optB88-vdW on rescaled r2SCAN+rVV10 geometries run on P (space group Cmce), (010) cleavage, black phosphorus structure type, a < c < b, d = 3.22 Å between the atomic planes at the cleavage (remark: not checked against measurements) finished: ideal work of separation to form two surfaces relaxed with (1×1) periodicity = 0.485 J/m^2, unrelaxed work of separation (both surfaces combined) = 0.481 J/m^2, maximum cohesive stress σ_max for rigid separation, estimated at the r2SCAN+rVV10 peak position = 2.16 GPa
r2SCAN run on PdSi (space group Pnma), cleavage on the (001) plane, MnP-type structure, axes b < a < c, with a stepped cut in a cell of 6.56 × 6.56 Å at 116° (remark: not checked against measurements) finished: relaxed work of separation W_sep for the lowest-energy structure found with r2SCAN (both surfaces combined) = 2.62 J/m^2
PBEsol on rescaled r2SCAN geometries run on TaN (space group P-62m), cleavage on the (0001) plane, ε-phase structure, a cut that shares one atomic plane's atoms between the two sides, with N outermost on one side and Ta and N on the other (remark: not checked against measurements; may be of another magnetic state) finished: ideal work of separation to form two surfaces relaxed with (1×1) periodicity = 6.96 J/m^2
r2SCAN run on Hf (space group P63/mmc), cleavage on the (10-11) plane, cut between atomic planes 2.02 Å apart (remark: not checked against measurements; r2SCAN probably overstates the clean faces' magnetism) finished: ideal work of separation to form two surfaces relaxed with (1×1) periodicity = 3.94 J/m^2, unrelaxed work of separation (both surfaces combined) = 4.06 J/m^2, ideal cleavage strength (rigid separation) = 18.3 GPa, critical opening δ_c at peak cohesive stress = 0.6 angstrom, ideal work of separation per severed bond (no relaxation) = 0.66 eV
r2SCAN+rVV10 on r2SCAN geometries run on Ir (space group Fm-3m), cleavage along a (111) plane doped with Pt at Ir sites, 3.91 Pt atoms/nm² (1 per 4 primitive surface cells), charge-neutral supercell, cleaved between atomic layers 2.22 Å apart (remark: not checked against measurements) finished: relaxed cleavage energy (sum over both faces) = 5.52 J/m^2
RPBE on rescaled r2SCAN geometries run on ZrB2 (space group P6/mmm), (10-11) cleavage, AlB2-type structure, cleaved across a 1.45 Å interplanar gap, B-terminated on both faces (remark: not checked against measurements) finished: ideal work of separation to form two surfaces relaxed with (1×1) periodicity = 5.31 J/m^2, unrelaxed work of separation (both surfaces combined) = 5.71 J/m^2, ideal cleavage strength (rigid separation, estimated at the opening where the r2SCAN stress peaks) = 44.9 GPa
r2SCAN on rescaled PBEsol geometries run on FeNi (space group P4/mmm), cleavage on the (001) plane, L10 structure, cut between atomic planes 1.77 Å apart, with Ni outermost on one side and Fe on the other (remark: not checked against measurements) finished: ideal work of separation to form two surfaces relaxed with (1×1) periodicity = 5.30 J/m^2, unrelaxed work of separation (both surfaces combined) = 5.35 J/m^2, rigid-block cohesive strength estimated at the separation of maximum traction in PBEsol = 35.6 GPa
PBEsol on rescaled r2SCAN geometries run on BeTe (space group F-43m), (110) cleavage, both surfaces Be–Te terminated, initial interplanar distance 2.00 Å at the cleavage plane (remark: not checked against measurements) finished: ideal work of separation to form two surfaces relaxed with (1×1) periodicity = 1.055 J/m^2, unrelaxed work of separation (both surfaces combined) = 1.779 J/m^2, ideal cleavage strength (rigid separation, estimated at the opening where the r2SCAN stress peaks) = 12.5 GPa
PBEsol on rescaled r2SCAN geometries run on ZrO2 (space group P4_2/nmc), (101) cleavage, tetragonal structure, cut between atomic planes 1.17 Å apart, O-terminated on both sides (remark: not checked against measurements) finished: ideal work of separation to form two surfaces relaxed with (1×1) periodicity = 2.35 J/m^2, unrelaxed work of separation (both surfaces combined) = 2.60 J/m^2, ideal cleavage strength (rigid separation, estimated at the opening where the r2SCAN stress peaks) = 24.1 GPa
PBEsol on rescaled r2SCAN geometries run on Ru (space group P6_3/mmc), cleavage along a (0001) plane doped with Ta at Ru sites, 3.95 Ta atoms/nm² (1 per 4 primitive surface cells), charge-neutral supercell, cleaved between atomic layers 2.13 Å apart (remark: not checked against measurements) finished: relaxed cleavage energy (sum over both faces) = 6.03 J/m^2
r2SCAN run on Ge (space group Fd-3m), (111) cleavage, fracture between adjacent planes of atoms initially 2.46 Å apart (remark: not checked against measurements) finished: ideal work of separation to form two surfaces relaxed with (1×1) periodicity = 2.45 J/m^2, unrelaxed work of separation (both surfaces combined) = 2.47 J/m^2, ideal cleavage strength (rigid separation) = 16.9 GPa, critical opening δ_c at peak cohesive stress = 0.6 angstrom, ideal work of separation per severed bond (no relaxation) = 2.16 eV
r2SCAN+rVV10 on r2SCAN geometries run on Cu (space group Fm-3m), cleavage along a (100) plane doped with Ta at Cu sites, 3.92 Ta atoms/nm² (1 per 4 primitive surface cells), charge-neutral supercell, cleaved between atomic layers 1.79 Å apart (remark: not checked against measurements) finished: relaxed cleavage energy (sum over both faces) = 4.36 J/m^2